{"compound": "TiMoC", "space_group": "R3m", "system": "S substituting for C (site 2 of 2), 1 in 8", "method": "HSE12", "electronic DOS in a window of about ±0.4 eV centered on the Fermi energy [states/eV per atom]": 0.399}